Calculated properties

With r2SCAN shifted to the HSE06 gap, we obtain for ZrVO4F (C2/m) a RI at 589 nm (along b) of 1.99, a refractive index n at 4° from [100] (λ = 589 nm) of 2.09 and a refractive index at 589 nm approximately along c* of 2.15.
With r2SCAN+rVV10 shifted to the HSE06 gap, we obtain for RbUS4 (C2/c, monoclinic) a refractive index n at 4° from [100] (λ = 589 nm) of 2.45, a RI at 589 nm (along b) of 2.61 and a refractive index at 589 nm approximately along c* of 2.87.
With r2SCAN meta-GGA, we obtain for Zr2Fe3Ni4 (C2/m, monoclinic) a μ_0M_s of 0.75 T and an electron spin polarisation at εF of -33 %.
Calculations on Ta6Al7 (R-3m) with r2SCAN meta-GGA yield a bulk modulus B of 171 GPa.